Calculated properties

formula; symmetry; case; theory; remark; overall reaction energy per atom removed [eV]
CaF2 bulk; Fm-3m; etch reaction CaF2(s) + pyridine(g) → CaF2(py)(g) (py = pyridine); rev-vdW-DF2//r2SCAN+rVV10; only r2SCAN+rVV10 has a lab check's verdict; 3.08
α-AlF3(01-12) + 1 AlF3; -; reaction Al* + 3 F* + 2 Hacnac(g) → AlF(acnac)2(g) + 2 HF(g) (acnac = 4-iminopent-2-en-2-olate) at the added Al atom (originally bonded to 5 F), lateral cell area of 1.92 nm²; RPBE//r2SCAN+rVV10; r2SCAN+rVV10 missed its lab check on which materials etch; 1.51
bare MgO(100); -; reaction Mg* + 2 HCl(g) + NMe3(g) → Mg vacancy holding 2 H + MgCl2(NMe3)(g) at a top Mg atom (originally bonded to 5 O), 1.41 nm² cell; rev-vdW-DF2//r2SCAN+rVV10; not checked against measurements; -0.24
GaF3(01-12) with a single GaF3 unit added; -; reaction Ga* + 3 F* + 2 HCOOH(g) → GaF(HCOO)2(g) + 2 HF(g) at the added Ga atom (originally bonded to 6 F), lateral cell area of 2.01 nm²; ωB97M-V//r2SCAN+rVV10; r2SCAN+rVV10 missed its lab check on which materials etch; 2.24
MnCl2 bulk; R-3m; etch reaction MnCl2(s) + 2 CNCH3(g) → MnCl2(CNCH3)2(g); ωB97M-V//r2SCAN+rVV10; only r2SCAN+rVV10 has a lab check's verdict; 0.81
surface-fluorinated monoclinic HfO2(-111) (F coverage: 18.3 atoms/nm²); -; "reaction Hf* + 4 F* + NH3(g) → Hf vacancy + HfF3(NH2)(g) + HF(g) at a top Hf atom (originally bonded to 6 F; already out on the surface, 6.3 Å from its lattice site), 1.31 nm² cell of a rebuilt version of the surface"; HSE06-D3(BJ)//r2SCAN+rVV10; "r2SCAN+rVV10 missed its lab check on which materials etch; the surface has many rebuilt forms, and lower ones may exist; the surface is metastable, as it has a lower form"; 3.57
β-ZrF4(100) carrying one extra ZrF4 formula unit; -; reaction Zr* + 4 F* + 2 H2O(g) → ZrF2(OH)2(g) + 2 HF(g) at the added Zr atom (originally bonded to 6 F), lateral cell area of 1.54 nm²; RPBE//r2SCAN+rVV10; r2SCAN+rVV10 missed its lab check on which materials etch; 0.96
β-ZrF4(100) carrying one extra ZrF4 formula unit; -; reaction Zr* + 4 F* + 2 HCOOH(g) → ZrF2(HCOO)2(g) + 2 HF(g) at the added Zr atom (originally bonded to 6 F), lateral cell area of 1.54 nm²; HSE06-D3(BJ)//r2SCAN+rVV10; r2SCAN+rVV10 missed its lab check on which materials etch; 2.07